formula, space group, system, functional, remark, result
RhSi, Pnma, "In_{Si}, Δμi ≤ 0 and vacancy E_f ≥ 0 as the only bounds on the rich limits, no limits from other compounds", PBEsol on r²SCAN geometries, not checked against measurements, "In impurity formation energy in the Rh-rich limit, referenced to bulk In 0.28 eV; In impurity formation energy in the Si-rich limit, referenced to bulk In 2.05 eV"
gaseous SnHEt2, -, name: diethylhydridotin, binary-encounter-Bethe (BEB) theory on G0W0 levels//ωB97X-D3(BJ), not checked against measurements, E(σ_max) for electron-impact ionization 64 eV
H interstitial near the amorphous Y2O3/amorphous SiO2 interface, -, "amorphous Y2O3 layer, 3.8 Å away from interface 1, bonded to 1 oxygen when the charge is +2 and to 3 yttrium when it is -1", HSE06, "one site in one model; the H stays a proton, with its electrons on the stack's own atoms", "net spin moment, q = 0 1 μ_B; nearest-neighbor distance of the H atom, to O, charge state 0 1.009 Å; IAO partial charge on H (charge state 0) 0.34 e; peak single-atom spin from Hirshfeld population analysis, on Y, in the 0 charge state 0.23 μ_B"
gaseous GaMe(NMe2), -, name: (dimethylamido)(methyl)gallium, binary-encounter-Bethe (BEB) theory on G0W0 levels//ωB97X-D3(BJ), not checked against measurements, total electron-impact ionization cross section Q_ion(50 eV) 14.8 Å²; total electron-impact ionization cross section Q_ion(70 eV) 15.5 Å²; total electron-impact ionization cross section Q_ion(100 eV) 15.1 Å²; total electron-impact ionization cross section Q_ion(200 eV) 12.1 Å²; total electron-impact ionization cross section Q_ion(500 eV) 7.26 Å²; total electron-impact ionization cross section Q_ion(1000 eV) 4.50 Å²
InP(110) clean surface, -, "reaction AlMe3 → AlMe2* + Me* (dissociative adsorption), lateral cell area of 1.47 nm²", transition-state theory on RPBE//r²SCAN+rVV10, r2SCAN+rVV10 missed its lab check on barriers, "log10 of the reaction rate per free site in s⁻¹ from the gas at 1 Torr and 400 °C -0.9; log₁₀ of the first-order rate constant for reaction from the adsorbed state, in s⁻¹, at 100 °C 10.5; log₁₀ of the first-order rate constant for reaction from the adsorbed state, in s⁻¹, at 200 °C 11.1"
amorphous oxide of In and Ga in the atomic ratio 1:2, -, "In atom (bonded to 5 O; to 6 O without the defect; 3.21 Å from the defect) at an O vacancy (charge +2; the missing O was bonded to 3 Ga; nearest metals Ga at 2.1 Å, Ga at 2.4 Å, Ga at 2.5 Å, In at 3.2 Å and Ga at 3.3 Å)", r²SCAN, "such values missed their lab check, which had only other elements; a learned potential made the glass", ¹¹⁵In NQCC (C_Q) -369 MHz; η (EFG) 0.58
amorphous indium gallium zinc oxide with an atomic ratio of In:Ga:Zn = 2:1:3, -, "Zn atom (bonded to 4 O; 2.61 Å from the defect) at interstitial H (charge +1; as a hydroxyl; nearest metals Ga at 2.4 Å, In at 2.5 Å, Zn at 2.6 Å, Zn at 2.7 Å and In at 3.2 Å)", r²SCAN, such values missed their lab check; a learned potential made the glass; includes a lasting rearrangement of the glass, nuclear quadrupole coupling constant C_Q of ⁶⁷Zn -16.5 MHz; η (EFG) 0.18
ZnGaInO4, P2/m, "Al_{Zn}–v_{Ga}, no cation disorder, net spin moment per supercell 1 μB in charge state -1 and 0 μB in charge state -2", DD-r²SCAN, "one charge is never the lowest (negative U); the same atoms are lower as another defect; such barriers missed their lab check, and real ones can be far lower", "classical activation energy for electron capture at charge -1, from the CC diagram 0.06 eV; Marcus electron-capture barrier, q = -1 0.10 eV; Marcus hole-capture barrier, q = -2 0.13 eV"
NiSi2, Fm-3m, "vacancy-assisted Sn migration, occupying the Si lattice site, associated with a missing Si atom", RPBE on r²SCAN geometries, not checked against measurements; an upper bound; activation energies built on it missed their lab check, "migration barrier in all three dimensions 1.30 eV; E_saddle,max (solute hops) − E_min (solute–vacancy pair) 0.61 eV"
F_O in amorphous Ga-Zn oxide (Ga:Zn = 1:5), -, averaged over sites, HISS + transition-state theory with r²SCAN prefactors, a learned potential made the glass; not checked against measurements; a lower hop is often missed; one hop doesn't show how mobile it is, "log10 of the lowest-barrier hop rate per second, charge +1, F moving to another site, at 100 °C -6.8; log10 of the lowest-barrier hop rate per second, charge +1, F moving to another site, at 250 °C -1.1; log10 of the lowest-barrier hop rate per second, charge +1, F moving to another site, at 400 °C 2.1"
"dangling bond on a Ga atom back-bonded to two As and one O, near the interface between Al2O3 and GaAs(001) terminated by Ga", -, "0.8 Å into the GaAs from interface 1, the upper cation-terminated (001) face of GaAs against Al2O3, total charge 0, reaction: among the atoms of Ga-H + HF, a step that breaks Ga-H, Al-O, Al-O, O-Al and F-H and forms Ga-O, O-Al, O-Al, Al-F, Al-F, Al-O, Al-O and H-H", r²SCAN+rVV10, one path at one site in one model; a more direct path may be much lower; the start is hardly a minimum; not checked against measurements, forward barrier height 0.01 eV
interstitially incorporated Ru in amorphous CaMgSi2O6, -, "net charge +4, Fermi energy at midgap, cell average over ground-state sites", HSE06 on r²SCAN geometries, not checked against measurements; a learned potential made the glass, solution energy with a gas-phase Ru atom as reference -0.44 eV
SiHCl3 adsorbed at the a-Al2O3 surface with an F density of 7.2 per nm², -, "adsorbed without dissociation, 0.90/nm²", RPBE-D3//r²SCAN+rVV10, "not checked against measurements; one small patch, and a learned potential made the glass; the surface is metastable, as it has a lower form; at best metastable, as a reacted form is lower in r2SCAN+rVV10", "adsorption energy, defined as E(adsorbate/surface) − E(surface) − E(free adsorbate) -0.58 eV"
the reaction cyclo[CCCH2CHCHCHCHCH]* + O* → cyclo[CCCH2CHCCHCHCH]* + OH* on Rh(100), -, -, rev-vdW-DF2, -, "C-H bond length in the transition state (breaking bond) 1.45 Å; H–O distance in the transition state, forming bond 1.25 Å; magnitude of the TS imaginary frequency with the slab atoms held fixed 1628 cm^-1; net Bader charge on the adsorbate in the activated complex -1.12 e; zero-point energy contribution to the forward activation barrier -0.15 eV"
amorphous indium gallium zinc oxide with an atomic ratio of In:Ga:Zn = 1:1:4, -, "Zn atom (bonded to 5 O; 2.59 Å from the defect) at interstitial H (charge -1; as a hydroxyl; nearest metals Zn at 2.3 Å, Zn at 2.5 Å, Zn at 2.5 Å, Zn at 2.6 Å and Zn at 2.9 Å)", LAK on r²SCAN geometries, "such values missed their lab check; a learned potential made the glass; metals trap two of the electrons, and in HSE06 such forms are almost never as stable as charge +1; includes a lasting rearrangement of the glass", nuclear quadrupole coupling constant C_Q of ⁶⁷Zn 15.1 MHz
gas-phase protolysis PtH(CH3)(cod) + H2 → PtH2(cod) + CH4, -, "cod: 1,5-cyclooctadiene", ωB97X-D3(BJ), -, "molar entropy of the transition structure for elementary step 2 of 2 on the singlet PES relative to the separated reactants (298 K, 1 bar) -123.4 J/(mol K); vibrational zero-point term in H(TS) − H(separated reactants) for elementary step 2 of 2 along the singlet route 14.4 kJ/mol"
dissociation of adsorbed CH3CH2OH to adsorbed CH3CHOH and H on Mo(110) with 2.3 preadsorbed acetylacetonate ligands per nm², -, "1.75 nm² cell, acac: acetylacetonate", optB88-vdW//rev-vdW-DF2, the same calculation in rev-vdW-DF2 missed its lab check on clean surfaces' barriers; the layer has a lower arrangement that the search missed, activation energy from the adsorbed reactant 1.15 eV; reverse reaction barrier with respect to separately adsorbed products 0.88 eV
amorphous In-Ga-Zn oxide (In:Ga:Zn = 3:2:1), -, "Ga atom (bonded to 5 O; 2.49 Å from the defect) at interstitial H (charge -1; as a hydroxyl; nearest metals Ga at 2.5 Å, In at 2.7 Å, In at 2.9 Å, In at 2.9 Å and In at 3.0 Å)", HSE06 on r²SCAN geometries, "such values missed their lab check; a learned potential made the glass; it may ionize in a larger cell; metals trap two of the electrons, and in HSE06 such forms are almost never as stable as charge +1; includes a lasting rearrangement of the glass", nuclear quadrupole coupling constant C_Q of ⁷¹Ga -13.5 MHz
gaseous MgCp(tBu), -, name: (tert-butyl)(cyclopentadienyl)magnesium, B2GP-PLYP-D3(BJ)//ωB97X-D3(BJ), not checked against measurements; the ion is at best metastable, electron affinity (adiabatic) 0.00 eV; E(neutral) − E(anion) at the anion's equilibrium geometry 0.47 eV
amorphous oxide of In and Zn in the atomic ratio 1:5, -, "H atom (neighbours Zn at 1.58 Å (which has 3 O), Zn at 1.81 Å (4 O), Zn at 2.16 Å (4 O); nearest O at 2.40 and 2.67 Å) at interstitial H (charge -1; as H on metal; nearest metals Zn at 1.6 Å, Zn at 1.8 Å, Zn at 2.2 Å, Zn at 3.3 Å and Zn at 3.3 Å)", LAK on r²SCAN geometries, "such values missed their lab check, which had only other elements; a learned potential made the glass; usually not the lowest form at this charge; includes a lasting rearrangement of the glass", electric quadrupole coupling constant C_Q of the ²H nucleus 0.060 MHz; η (EFG) 0.58
alpha-quartz SiO2, P3221, "F on O's site next to a vacancy of O, net spin 0 μB at charge +3 and 1 μB at charge +2, in a metastable form at charge +2", r²SCAN, one charge is never the lowest (negative U); the pair isn't bound at some charges; an unsure charge correction; this method missed its lab check, trap level Et − Ev (3+/2+) 2.25 eV; trap depth Ec − Et (3+/2+) 4.36 eV
Mg-W co-doped wurtzite GaN with 12.5% Mg and 4.17% W on the cation sites, -, "unstressed single-domain crystal, disorder represented by a single Ga40Mg6W2N48 quasirandom cell", r²SCAN+rVV10, not checked against measurements, C11 321 GPa; C12 129 GPa; C13 98 GPa; C33 326 GPa; C44 86 GPa
amorphous oxide of In and Ga in the atomic ratio 1:1, -, "O atom (bonded to 2 In and 2 Ga at 1.88 to 2.38 Å), pristine, quenched model 5", r²SCAN, "such values missed their lab check; a learned potential made the glass; the sign means little, as η is near 1", ¹⁷O QCC (C_Q) 3.03 MHz; η (EFG) 0.91
amorphous oxide of Ga and Zn in the atomic ratio 2:1, -, "O atom (bonded to 2 Ga and 1 Zn; 3.92 Å from the defect) at interstitial H (charge -1; as H on metal; nearest metals Zn at 1.7 Å, Zn at 1.7 Å, Ga at 2.5 Å, Ga at 3.1 Å and Ga at 3.3 Å)", HSE06 on r²SCAN geometries, such values missed their lab check; a learned potential made the glass; usually not the lowest form at this charge; includes a lasting rearrangement of the glass, ¹⁷O QCC (C_Q) 5.76 MHz